Computed values

With r2SCAN, Reuss's bound at 300 K, we obtain for Nb2Mg4O9 (P-3c1) a r2SCAN Reuss-averaged bulk modulus at 300 K of 152.4 GPa.

With r2SCAN, Reuss's bound at 300 K, we obtain for Mn2CrO4 (C2/c) a r2SCAN Reuss-averaged bulk modulus at 300 K of 167.5 GPa.

Calculations on B19 IrW (Pmma) with r2SCAN, Reuss's bound at 300 K yield a r2SCAN Reuss-averaged bulk modulus at 300 K of 349.1 GPa.

Calculations on Heusler Ru2MnSi (Fm-3m) with r2SCAN, Reuss's bound at 300 K yield a r2SCAN Reuss-averaged bulk modulus at 300 K of 247.8 GPa.

With r2SCAN, Reuss's bound at 300 K, we obtain for Zr5C3N2 (R-3m) a r2SCAN Reuss-averaged bulk modulus at 300 K of 234.9 GPa.

As measured, Ti4AlN3 (P63/mmc) has a bulk modulus of 216 GPa (MAX phase). Calculations on 413 MAX phase Ti4AlN3 with r2SCAN, Reuss's bound at 300 K yield a r2SCAN Reuss-averaged bulk modulus at 300 K of 202.9 GPa.